Simulation summary

Crystal & Space group & Case & Method & Result \\
\hline
tetragonal Sr2GaTaO6 & I4/m & - & PBE0 & computed lowest direct bandgap 6.51 eV; ρ_calc 7.09 g cm⁻³; formation energy with respect to competing phases -17 meV atom⁻¹ \\
orthorhombic Tl2P2S6 & Immm & - & strained cells' stresses (r2SCAN+rVV10) & longitudinal modulus CL as entered in AMSET 38 GPa \\
rhombohedral HoIr3Ge7(10-10) surface & R-3c & - & r2SCAN+rVV10 & E_vac − EF 4.60 eV \\
monoclinic Na4GaAl2Si3O12I & Cc & - & r2SCAN & ρ_calc 2.79 g cm⁻³; formation energy with respect to competing phases 0 meV atom⁻¹; E_coh 5.50 eV/atom \\
orthorhombic MgAl2GeN4 & Pmn21 & - & G₀W₀@r2SCAN, before the exciton & computed G₀W₀ quasiparticle gap (excitonic effects neglected) 5.48 eV \\
trigonal Mg2In2Te5 & P-3m1 & - & rev-vdW-DF2 & atomic volume 32.7 Å^3/atom \\
orthorhombic V2RuGe & Ama2 & - & r2SCAN & heat of formation -0.45 eV/atom \\
Ag3SbO4 & C2221 & - & r2SCAN & atomic volume 13.9 Å^3/atom \\
orthorhombic Dy2ZnS4(201) surface & Pnma & - & r2SCAN+rVV10 & surface energy per unit area 0.87 J m-2 \\
Zn3BeS4 & I-42m & temperature: 300, grain: 20 & Boltzmann equation in PET-MAD, on a structure that the potential relaxed and DFT didn't & average κL at room temperature (MLIP, BTE) 18.55 W/mK; maximum directional lattice thermal conductivity κ_lat at room temperature (BTE with MLIP force constants) 19.06 W/mK; lattice contribution to the thermal conductivity at room temperature, minimized over direction (Boltzmann equation, ML interatomic potential) 17.54 W/mK; κL anisotropy (max/min) at room temperature from the phonon BTE with an ML potential 1.09; direction-averaged LTC in the isotopically pure limit at room temperature (MLP-based phonon BTE) 19.89 W/mK; avg. phonon linewidth/frequency (300 K, BTE, ML potential) 0.71 % \\
cristobalite-type BAsO4 & I-4 & - & full matrix elements in PBEsol, on HSE06's bands & electron mobility calculated with full electron–phonon matrix elements 81 cm² V⁻¹ s⁻¹ \\
PtAu3 & P4/mmm & - & r2SCAN & ρ_calc 19.30 g cm⁻³; formation energy with respect to competing phases 23 meV atom⁻¹; E_coh 3.96 eV/atom; total density of states (TDOS) at EF 0.38 per eV per atom \\